{"compound": "protolytic elimination of HF from ZrF3I + HI to form ZrF2I2 in the gas phase", "method": "ωB97X-D3(BJ)", "activation entropy at 298 K and 1 bar (from separated reactants, singlet path) [J/(mol K)]": -139.1, "zero-point contribution to the activation enthalpy (from separated reactants, singlet path) [kJ/mol]": -0.4}
{"compound": "gas-phase oxidative addition of H2S to PtCl2(CO) to form PtH(SH)Cl2(CO)", "method": "ωB97X-D3(BJ)", "activation entropy at 298 K and 1 bar (from separated reactants, singlet path) [J/(mol K)]": -152.0, "zero-point contribution to the activation enthalpy (from separated reactants, singlet path) [kJ/mol]": 3.5}
{"compound": "gas-phase protolysis Pt(CH3)3Cp + HI → Pt(CH3)3I + CpH", "method": "ωB97X-D3(BJ)", "activation entropy at 298 K and 1 bar (from separated reactants, singlet path) [J/(mol K)]": -160.8, "zero-point contribution to the activation enthalpy (from separated reactants, singlet path) [kJ/mol]": 3.3}
{"compound": "Cu(CH3N(CH3)CH2C(CH3)O)(dmap) + H2 product channel of the gas-phase Cu(dmap)2 + H reaction", "system": "dmap: 1-dimethylamino-2-propoxide", "method": "ωB97X-D3(BJ)", "remark": "spin-contaminated", "activation entropy at 298 K and 1 bar (from separated reactants, singlet path) [J/(mol K)]": -96.6, "zero-point contribution to the activation enthalpy (from separated reactants, singlet path) [kJ/mol]": -2.0}
{"compound": "gas-phase reaction Hf(CH3O)(MeCp)2(CH3) + cyclo[NHSiH2NHSiH2] → Hf(NHSiH2NHSiH2(cyclo[C(CH3)CHCHCHCH]))(CH3O)(MeCp)(CH3)", "system": "second reactant: a molecular model of a silazane ring of two Si; surface modeled: silicon nitride", "method": "ωB97X-D3(BJ)", "remark": "another of the model's groups binds in the highest saddle, which may lie too low; a structure keeps a stray imaginary mode", "activation entropy at 298 K and 1 bar (from separated reactants, singlet path) [J/(mol K)]": -201.1, "zero-point contribution to the activation enthalpy (from separated reactants, singlet path) [kJ/mol]": 6.8}
{"compound": "gas-phase reaction MoCp2 + SiF(OH)(OSiH3)2 → MoH(OSiF(OSiH3)2)Cp2", "system": "second reactant: a molecular model of a silanol beside a fluoride; surface modeled: silica", "method": "ωB97X-D3(BJ)", "activation entropy at 298 K and 1 bar (from separated reactants, singlet path) [J/(mol K)]": -228.7, "zero-point contribution to the activation enthalpy (from separated reactants, singlet path) [kJ/mol]": 0.9}
{"compound": "gas-phase protolysis Ti(CH3)2Cp2 + HCl → Ti(CH3)Cp2Cl + CH4", "method": "ωB97X-D3(BJ)", "activation entropy at 298 K and 1 bar (from separated reactants, singlet path) [J/(mol K)]": -160.3, "zero-point contribution to the activation enthalpy (from separated reactants, singlet path) [kJ/mol]": 5.5}
{"compound": "protonolysis channel of the gas-phase TaBr5 + (CH3)2NNH2 reaction leading to Ta(CH3N(CH3)NH)Br4 + HBr", "method": "ωB97X-D3(BJ)", "activation entropy at 298 K and 1 bar (from separated reactants, singlet path) [J/(mol K)]": -189.5, "zero-point contribution to the activation enthalpy (from separated reactants, singlet path) [kJ/mol]": -9.0}